Compound	Symmetry	Method	Result
YLuV2O8	I-4	HSE06	theoretical band gap 4.28 eV
monoclinic Li₂YSbTeSe₃	Pm	r2SCAN	conduction-band effective mass 0.34 m_0
cubic Sc₃SnO	Pm-3m	r2SCAN	average volume per atom 17.5 A^3/atom
orthorhombic HRhSe₂	Pmn2₁	HSE06+D3(BJ)	theoretical band gap 0.74 eV